Simulation summary

Crystal; Symmetry; Functional; Formation energy per atom [eV per atom]
Cs2PrErSe4; P2/m; r2SCAN+rVV10; -2.02